Calculated properties

adsorbate-free Al (111) facet, Si atom (bonded to 2 H and 2 Cl, and to Al of the surface) of intact adsorbed SiH2Cl2, θ = 0.91 nm⁻²
functional: r²SCAN ΔSCF on r²SCAN+rVV10 geometries
remark: its lab check passed, but had no case like this; partly dissociated, with a bond stretched by over 18%; at best metastable, as a reacted form is lower
Si 2p3/2 binding energy (referenced to the Fermi level, calibrated to one measured line): 100.32 eV

Si in Fd-3m, no. 227, substitutional B on the Si site at the 90° Shockley partial dislocation, Burgers vector 1/6⟨112⟩, line along ⟨110⟩, glide plane (111), core structure: glide set, with the single-period reconstruction, one defect per 15.4 Å of line
functional: r²SCAN
remark: this method missed its lab check
Eb to the dislocation (q = -1, Eb > 0 attractive): 0.43 eV

CsCl-type RhZn, crystal structure from r2SCAN
functional: HSE
ρλ at constant λ: 7.33 ×10⁻¹⁶ Ω m²

Ga-Zn-O in the amorphous phase (Ga:Zn at. ratio 1:2), O atom (bonded to 1 Ga and 2 Zn; 2.86 Å from the defect) at an O vacancy holding one H (charge +1; as H on metal; the missing O was bonded to 4 Zn; nearest metals Zn at 1.8 Å, Zn at 2.0 Å, Zn at 2.5 Å, Zn at 3.0 Å and Ga at 3.0 Å)
functional: HSE06 on r²SCAN geometries
remark: such values missed their lab check; a learned potential made the glass
C_Q(¹⁷O): 5.47 MHz

bare (110) face of molybdenum, reaction Mo(NtBu)2(NMe2)2 → Mo(NtBu)(NMe2)2* + NtBu* (Mo(NtBu)2(NMe2)2 = bis(tert-butylimido)bis(dimethylamido)molybdenum) at a full inhibitor layer of 3-hexyne (bound by hexyne → C6H9* + ½ H2; 3.3 per nm²), less one molecule per cell,, supercell area 1.54 nm², p_gas = 10 Pa
functional: transition-state theory on optB88-vdW//r²SCAN+rVV10
remark: not checked against measurements; a higher saddle may lie on the way; from a constrained structure, not a true saddle; the inhibitors move aside, over an unknown barrier; the product can fall back, so it assumes a further step that takes 1 s; with estimated vibrations
log10(net TOF / s⁻¹) at 150 °C, without competing reactions: -33.4
log10(net TOF / s⁻¹) at 250 °C, without competing reactions: -28.3
log10(net TOF / s⁻¹) at 350 °C, without competing reactions: -24.9

underdense amorphous InGaZnO4 of density 5.24 g/cm³, Ga atom (bonded to 5 O; 2.58 Å from the defect) at interstitial H (charge +1; as a hydroxyl; nearest metals Ga at 2.5 Å, Ga at 2.6 Å, Zn at 2.6 Å, In at 2.7 Å and Ga at 2.9 Å)
functional: HSE06 on r²SCAN geometries
remark: such values missed their lab check; a learned potential made the glass; the sign means little, as η is near 1
⁷¹Ga QCC (C_Q): -11.1 MHz

SF6 adsorbed on a bare NiAl(110) slab, undissociated, 1.08 molecules/nm²
functional: r²SCAN+rVV10
remark: at best metastable, as a reacted form is lower in r2SCAN+rVV10
distortion energy of the surface on adsorption: 0.00 eV
molecular deformation energy on adsorption: 0.00 eV
adsorbate-slab interaction energy, excluding deformation energies: -0.21 eV
ΔEc,nl on adsorption (nonlocal dispersion term): -0.17 eV

bare TiN(100), HfCl4 adsorbed on a full inhibitor layer of bis(dimethylamino)dimethylsilane (bound by SiMe2(NMe2)2 → SiC4H12N* + C2H6N*; 1.1 per nm²), less one molecule per cell,, 1.78 nm² cell, gas at 10 Pa
functional: transition-state theory on rev-vdW-DF2//r²SCAN+rVV10
remark: not checked against measurements; with estimated vibrations
base-10 logarithm of the equilibrium fractional coverage of the intact adsorbate at 250 °C, without reactions: 0.0

β-Si3N4(0001) with surface group densities of 6.0 nm⁻² (OH) and 6.0 nm⁻² (NH), reaction O-H* + Ru(cymene)(chd) → O-Ru(cymene)(chd·H)* (Ru(cymene)(chd) = (1,3-cyclohexadiene)(p-cymene)ruthenium), supercell area 1.50 nm², p_gas = 10 Pa
functional: transition-state theory on ωB97M-V//r²SCAN+rVV10
remark: r2SCAN+rVV10 missed its lab check on sticking probabilities; a lower path may exist; the product can fall back, so it assumes a further step that takes 1 s; the slab has a lower form
log10(net TOF / s⁻¹) at 150 °C, without competing reactions: -12.0
log10(net TOF / s⁻¹) at 250 °C, without competing reactions: -12.8
log10(net TOF / s⁻¹) at 350 °C, without competing reactions: -13.4
log10(net TOF / s⁻¹) at 450 °C, without competing reactions: -13.8

an O vacancy in amorphous In-Ga-Zn oxide (In:Ga:Zn = 2:3:1), 174-atom sample no. 4
functional: r²SCAN
remark: a learned potential made the glass; not checked against measurements; the RPA puts such levels lower in energy; corrected for the glass's own relaxation
depth of the thermodynamic transition level ε(+2/0) below the CBM, using the most stable site for each charge: -0.40 eV

dissociative electron attachment to gas-phase SOF yielding O⁻ and SF
functional: PBE0-D3(BJ)//ωB97X-D3(BJ)
remark: not checked against measurements
0 K thermochemical threshold energy: 4.02 eV

TaSi2 in P6222, no. 180, Ta-site Ge (Ge_Ta)
functional: PBEsol + defect scattering theory
remark: not checked against measurements
direction-averaged residual resistivity per atomic percent in the dilute limit: 64.4 μΩ cm per at.%

gaseous LaH2(NH2), name: amidodihydridolanthanum
functional: PBE0-D3(BJ)//ωB97X-D3(BJ)
remark: not checked against measurements
vertical ionisation energy (VIE): 8.31 eV
adiabatic ionisation potential (AIP) for forming the rearranged cation: 6.33 eV
EA (vertical): 0.54 eV
EA_adiab: 0.62 eV
E(neutral) − E(anion) at the anion's equilibrium geometry: 0.72 eV

amorphous HfO2 with 6.7 OH per nm², surface Hf atom (bonded to 6 O, and to O of the adsorbate; 3.2 Å below the adsorbate-free surface's top heavy atom) beside reacted HCOOH (split into CHO2 (on Hf) and H (on O)), coverage 0.84 per nm²
functional: PBEsol ΔSCF on r²SCAN+rVV10 geometries
remark: its lab check passed, but had no case like this; one small patch, and a learned potential made the glass; its calibration, in a metal, may not carry over; other products may be lower; less sure for a transition metal in a compound
BE(Hf 4f7/2) relative to E_vac of the surface prior to adsorption (single-line experimental calibration): 20.38 eV

F_i defect in amorphous In-Ga-Zn oxide, cation ratio In:Ga:Zn = 3:1:1, site where it relaxes to a fluoride ion in charge state -1, F coordinated to two In atoms at 2.23 and 2.24 Å, EF at the CBM, relative to ½F2
functional: HISS
remark: a learned potential made the glass; not checked against measurements; one site in one model
formation energy in charge state -1: -3.21 eV

one Re adatom on free-standing monolayer h-BN with a four-atom hole (one N and its three neighbours) whose 6 rim atoms are replaced by O, at the site where it adsorbs
functional: r²SCAN+rVV10
q_Bader(Re): 0.06 e
Hirshfeld magnetic moment of Re: 4.95 Bohr magnetons
net magnetic moment (spin): 5 Bohr magnetons
distance of closest approach between Re and O atoms: 3.45 Å
distance of closest approach between Re and B atoms: 3.73 Å

elementary step CH2ICHO* + * → CH2ICH* + O* on Ru(0001)
functional: rev-vdW-DF2
remark: not checked against measurements
reaction energy at infinite separation of the adsorbed species: -0.97 eV

gas-phase ligand exchange Si(CH3)3(N(CH3)2) + SiH3N(CH3)2 → Si(CH3)2(N(CH3)2)2 + SiH3CH3
functional: r²SCAN-D4//ωB97X-D3(BJ)
remark: not checked against measurements
enthalpy of reaction at 298 K: -19.9 kJ/mol

gaseous Li(OAc), name: (acetato)lithium
functional: CCSD(T)//ωB97X-D3(BJ)
remark: not checked against measurements
vertical ionisation energy (VIE): 10.11 eV
adiabatic ionisation potential (AIP): 9.18 eV

dehydrated amorphous SiO2 with strained, exposed Si sites and 1.4 free OH/nm², O atom (in C2H4O; bonded to C, and to Si of the surface) of reacted MeCHO (inserted into a surface Si-O bond), θ = 0.69 nm⁻²
functional: r²SCAN on r²SCAN+rVV10 geometries
remark: one small patch, and a learned potential made the glass; the surface is metastable, as it has a lower form; other products may be lower
O Bader charge (ground state): -1.40 e
final-state partial charge on O from Bader analysis, including the charge of the core hole: -0.79 e
gain in QTAIM electron population of the adsorbate due to the core hole (exaggerates the charge transfer): 0.26

surface reaction CH3OH* → CH3O* + H* on the Si-terminated PtSi(011) surface (axes b < a < c)
functional: harmonic transition-state theory on RPBE//rev-vdW-DF2
log10 of the rate constant of the forward reaction in s⁻¹ at 200 °C: 10.3
log10 of the rate constant of the forward reaction in s⁻¹ at 300 °C: 10.7
log10 of the rate constant of the forward reaction in s⁻¹ at 400 °C: 11.0
log₁₀(k_−1/s⁻¹), reverse step, per site with θ = 1 for each reacting adsorbate, T = 300 °C: -3.7
log10 of the reaction probability per incident gas molecule at 300 °C: -4.0

In-Zn-O in the amorphous phase (In:Zn at. ratio 1:3), In atom (bonded to 5 O; to 6 O without the defect; 2.43 Å from the defect) at an O vacancy holding one H (charge +1; as H on metal; the missing O was bonded to 2 In and 2 Zn; nearest metals Zn at 1.8 Å, In at 2.2 Å, In at 2.4 Å, Zn at 2.6 Å and Zn at 3.0 Å)
functional: r²SCAN
remark: not checked against measurements; a learned potential made the glass; without the cell's charged background, about 0.2 eV higher per unit of positive charge; with the core hole its sign may differ
initial-state In 1s core-level shift (CLS) from the mean In binding energy in the defect-free film: 0.39 eV
initial-state In 1s core-level binding energy shift relative to the same atom in the defect-free structure: 0.46 eV

single Ir adatom at a B-type step on Ir(111) with Ge in every other edge site
functional: transition-state theory on RPBE with r²SCAN+rVV10's prefactor
remark: the same calculation in r2SCAN+rVV10 missed its lab check on barriers; the adatom is metastable, as it's lower once it enters or rearranges the surface; the added element's arrangement is assumed; the prefactor is assumed, and may be tenfold off
kex,down per path (T = 25 °C): 1.5e+10 s⁻¹
kex,down per path (T = 100 °C): 4.2e+10 s⁻¹

amorphous In-Ga-Zn-O (In:Ga:Zn = 4:2:3), O atom (of a hydroxyl; neighbours Ga at 1.87 Å (which has 4 O), Zn at 1.96 Å (4 O); H at 0.999 Å; 1.0 Å from the defect) at interstitial H (charge -1; as a hydroxyl; nearest metals Ga at 2.4 Å, Zn at 2.6 Å, Zn at 2.8 Å, In at 2.9 Å and Ga at 3.0 Å)
functional: r²SCAN
remark: not checked against measurements; a learned potential made the glass; metals trap two of the electrons, and in HSE06 such forms are almost never as stable as charge +1; without the cell's charged background, about 0.2 eV higher per unit of positive charge; with the core hole its sign may differ
initial-state O 1s core-level shift (CLS) from the mean O binding energy in the defect-free film: 1.11 eV
initial-state O 1s core-level binding energy shift relative to the same atom in the defect-free structure: 1.53 eV